DFT results

compound & space group & case & method & result \\
\hline
F2FeO2Sb & C2/c & - & r2SCAN & largest spin moment on one atom 4.075 μB \\
In4NiPd & Fmmm & neutral palladium vacancy defect, 24-atom supercell & r2SCAN & mean outward shift of the defect site's first shell of neighbours -0.059 Å; largest shift of a host atom 0.100 Å \\
Cr3Rh4 & C2/m & - & PBEsol & density of states within about 0.2 eV of the Fermi level 1.159 states/eV per atom \\
Cs3H6Ir & Fm-3m & - & HSE06 & computed band gap 4.16 eV \\
Ge3Ir4SiY2 & P-4m2 & - & r2SCAN & density of states within about 0.4 eV of the Fermi level 0.447 states/eV per atom \\
Cu2MnRh5(1 0 0) & I4/mmm & 7.5 Å thick layer & r2SCAN & net moment 0.35 μB per atom \\
GePrTi & P4/nmm & - & PBEsol & density of states within about 0.2 eV of the Fermi level 3.436 states/eV per atom; spin polarisation near the Fermi level 70.23 %; largest spin moment on one atom 2.144 μB \\
HfZrTi3N5 & I4mm & neutral Ti vacancy (site 1 of 3), 50-atom cell & SG4 & density of states within about 0.4 eV of the Fermi level 0.377 states/eV per atom \\